SrNiCu2(10-10) surface (space group R-3m), 3.6 Å thick layer; HSE06; calculated band gap: 0.00 eV
Mg2TeS5 (space group C2/c); PBEsol; density of states within about 0.4 eV of the Fermi level: 0.163 states/eV per atom
Ba2SnPbRh2Ge4 (space group Amm2); HSE06; density of states within about 0.4 eV of the Fermi level: 0.336 states/eV per atom; highest zone-centre vibration of the computed cell: 211.4 cm⁻¹; energy of mixing from BaSnRhGe2 and BaPbRhGe2 in the I4mm structure: -0.786 meV/atom
antifluorite sodium selenide, sulfur atom occupying a selenium lattice site (S_Se), 1-in-8 replacement; DD-r2SCANH; calculated widest gap near the Fermi level: 4.058 eV; calculated gap between filled and empty levels: 4.058 eV
A15 trimolybdenum silicide (space group Pm-3n), titanium atom occupying a silicon lattice site (Ti_Si), 1-in-8 replacement; TM; density of states within about 0.4 eV of the Fermi level: 0.525 states/eV per atom
LuOBr (lutetium oxybromide) (space group R-3m), 2D form, 1L; rVV10; cleavage energy: 0.30 J/m²
Co5Ni2Al7 (space group C2/m), neutral cobalt-on-nickel antisite defect (Co_Ni), simulation box of 28 atoms; WC; density of states within about 0.4 eV of the Fermi level: 0.550 states/eV per atom; spin polarisation near the Fermi level: 8.40 %; net spin moment of the cell: 2.753 μB; largest spin moment on one atom: 0.328 μB
Mo3IrPt2(001) surface (space group P2/m), 13.3 Å thick layer; r2SCAN; surface energy: 2.47 J/m²